## non-crystalline SiO$_{2}$ carrying 4.1 Si-CH$_{3}$ moieties per nm², etch step (*O)2Si(CH3)2 + H2O(g) → (*O)2Si(CH3)(OH) + CH4(g) (H2O replacing CH3), at the Si that starts bonded to O at 1.64, O at 1.65, C at 1.84 and C at 1.85 Å, whose 1.85 Å bond breaks, 1.45 nm² cell
HSE06-D3(BJ)//r2SCAN+rVV10 results
remark: r2SCAN+rVV10 missed its lab check on barriers; may include the release of crowding strain; one patch of a glass that a learned potential made; one site of one small amorphous model
activation barrier (from the adsorbed state): 2.30 eV
transition-state energy (relative to the separated reactants): 1.95 eV
reverse barrier (from the adsorbed products): 3.36 eV

## Si(100)-(2×1):Cl with one Cl per dimer atom, etch step (*Si)2(*SiCl)SiCl + CF2(g) → (*Si)(*SiCl)SiCl-CF2-*Si (CF2 inserting into the Si-Si back bond), 1.18 nm² cell
HSE06-D3(BJ)//r2SCAN+rVV10 results
remark: r2SCAN+rVV10 missed its lab check on barriers
activation barrier (from the adsorbed state): 0.57 eV
transition-state energy (relative to the separated reactants): 0.47 eV
reverse barrier: 1.78 eV
overall barrier (largest rise from any state to a later one): 0.57 eV